r2SCAN+rVV10 gives C13H18O6 (C2, No. 5) an E_f of -0.35 eV atom⁻¹.
r2SCAN+rVV10 gives Ba2CaSb2 (Ibam, No. 72) an E_f of -1.26 eV atom⁻¹.
r2SCAN gives RuAs3 (P-1, No. 2) an E_f of -0.31 eV atom⁻¹.
r2SCAN gives ZrTiNb3 (Cmcm) an E_f of 0.11 eV atom⁻¹.
r2SCAN predicts that Rh4SbAs3 (Pm) has an E_f of -0.50 eV atom⁻¹.
r2SCAN predicts that SrNiCu (P-6m2, No. 187) has an E_f of 0.05 eV atom⁻¹.
r2SCAN gives Sr2PbZrO6 (P21/c, No. 14) an E_f of -2.76 eV atom⁻¹.
r2SCAN gives ScRhGe (P4/nmm, No. 129) an E_f of -0.95 eV atom⁻¹.
r2SCAN gives Sr2Pt6SiP (R-3m, No. 166) an E_f of -0.91 eV atom⁻¹.
r2SCAN+rVV10 gives C15H12N10O2 (P-1, No. 2) an E_f of -0.01 eV atom⁻¹.
r2SCAN gives Sc2Fe9Al8 (R-3m) an E_f of -0.33 eV atom⁻¹.
r2SCAN+rVV10 gives V2WSe6 (C2/m, No. 12) an E_f of -0.69 eV atom⁻¹.